DFT results

Q: What does r²SCAN give for WC-type ZrTe?
A: The root-mean-square Fermi speed ⟨v_F²⟩^(1/2) is 2.81 10⁵ m/s, the unscreened plasma frequency along a is 0.95 eV, the plasma frequency ω_p along b is 0.95 eV and the plasma frequency ω_p along c is 1.19 eV.

Task: estimate the r²SCAN result for orthorhombic Zr₃NiAs₂ (space group Pnma, No. 62).
Answer: root-mean-square Fermi speed ⟨v_F²⟩^(1/2) 3.06 10⁵ m/s, unscreened plasma frequency along a 1.61 eV, plasma frequency ω_p along b 3.43 eV and plasma frequency ω_p along c 2.43 eV

Task: estimate the r²SCAN result for orthorhombic LaCoSi₂ (space group Cmcm, No. 63).
Answer: root-mean-square Fermi speed ⟨v_F²⟩^(1/2) 4.73 10⁵ m/s, unscreened plasma frequency along a 4.45 eV, plasma frequency ω_p along b 2.23 eV and plasma frequency ω_p along c 5.10 eV

Task: estimate the r²SCAN result for cubic HfW (space group Pm3̄m, No. 221).
Answer: root-mean-square Fermi speed ⟨v_F²⟩^(1/2) 5.87 10⁵ m/s, unscreened plasma frequency along a 8.62 eV, plasma frequency ω_p along b 8.62 eV and plasma frequency ω_p along c 8.62 eV

Task: estimate the r²SCAN result for cubic TaZn₃ (space group Pm3̄m, No. 221).
Answer: root-mean-square Fermi speed ⟨v_F²⟩^(1/2) 6.81 10⁵ m/s, unscreened plasma frequency along a 4.87 eV, plasma frequency ω_p along b 4.87 eV and plasma frequency ω_p along c 4.87 eV

Task: estimate the r²SCAN result for orthorhombic Cr₅Si (space group Cmmm, No. 65).
Answer: root-mean-square Fermi speed ⟨v_F²⟩^(1/2) 1.59 10⁵ m/s, unscreened plasma frequency along a 2.41 eV, plasma frequency ω_p along b 1.25 eV and plasma frequency ω_p along c 2.44 eV

Task: estimate the r²SCAN result for orthorhombic ScAuAl₂ (space group Cmcm, No. 63).
Answer: root-mean-square Fermi speed ⟨v_F²⟩^(1/2) 5.34 10⁵ m/s, unscreened plasma frequency along a 3.35 eV, plasma frequency ω_p along b 3.88 eV and plasma frequency ω_p along c 3.54 eV

Task: estimate the r²SCAN result for eta-carbide W₃Ni₃C.
Answer: root-mean-square Fermi speed ⟨v_F²⟩^(1/2) 1.44 10⁵ m/s, unscreened plasma frequency along a 1.91 eV, plasma frequency ω_p along b 1.91 eV and plasma frequency ω_p along c 1.91 eV

Q: What does r²SCAN give for cubic Cu₂HfGa (space group Fm3̄m, No. 225)?
A: The root-mean-square Fermi speed ⟨v_F²⟩^(1/2) is 8.61 10⁵ m/s, the unscreened plasma frequency along a is 5.97 eV, the plasma frequency ω_p along b is 5.97 eV and the plasma frequency ω_p along c is 5.97 eV.

Task: estimate the r²SCAN result for cubic Mo₃Ru (space group Pm3̄n, No. 223).
Answer: root-mean-square Fermi speed ⟨v_F²⟩^(1/2) 3.85 10⁵ m/s, unscreened plasma frequency along a 5.04 eV, plasma frequency ω_p along b 5.04 eV and plasma frequency ω_p along c 5.04 eV

Task: estimate the r²SCAN result for tetragonal MgZrSb (space group I4/mmm, No. 139).
Answer: root-mean-square Fermi speed ⟨v_F²⟩^(1/2) 6.13 10⁵ m/s, unscreened plasma frequency along a 5.30 eV, plasma frequency ω_p along b 5.30 eV and plasma frequency ω_p along c 1.28 eV

Q: What does r²SCAN give for hexagonal ZnZr₄N₃ (space group P6₃/mmc, No. 194)?
A: The root-mean-square Fermi speed ⟨v_F²⟩^(1/2) is 3.55 10⁵ m/s, the unscreened plasma frequency along a is 3.36 eV, the plasma frequency ω_p along b is 3.36 eV and the plasma frequency ω_p along c is 2.84 eV.